DFT results

* NaPb12MoS14 (R-3), (3-1-24) surface: r2SCAN+rVV10 ionization energy 4.10 eV
* V$_8$GeSi$_9$As$_6$ (001) (Pmm2, #25): RPBE H adsorption energy (RPBE) -0.12 eV, S adsorption energy (RPBE) -0.88 eV, ΔE_H* − ΔE_S* (RPBE) 0.76 eV
* Pt$_4$BaSb$_6$ (R$\bar{3}$, #148): r2SCAN+rVV10 net spin moment 0.00 μ_B/atom
* RbH$_6$Si$_{12}$C$_{12}$O$_3$I (P2$_1$/m, #11): r2SCAN net spin moment 0.00 μ_B/atom
* Ga$_7$ZnCdAg$_7$Te$_4$S$_{12}$ (P1, #1), NSP calculation: r2SCAN calculated band gap E$_g$ 1.12 eV
* AlSiO$_6$As (P2$_1$2$_1$2$_1$, #19): r2SCAN+rVV10 ΔH$_f$ -2.44 eV/atom
* PtGe$_2$O$_6$ (110) (P4$_2$/mnm, #136): r2SCAN ionization energy 7.18 eV
* BiSn$_2$Sr (P4/mmm, #123): r2SCAN+rVV10 volumetric mass density 7.53 g cm⁻³, E$_{compound}$ − E$_{competing}$ phases 76 meV per atom, cohesive energy of the solid 3.26 eV/atom, density of states at the Fermi level 0.63 per eV per atom